DFT results

Formula & Symmetry & System & Method & Calculated energy band gap [eV] \\
\hline
Hf$_2$IrPd(001) slab & #12 & t$_{film}$ = 6.6 Å & r2SCAN & 0.00 \\
BaCaZn & - & (100) film, slab thickness of about 14 Å, surface indexed in the ordered cell & HSE06 & 0.00 \\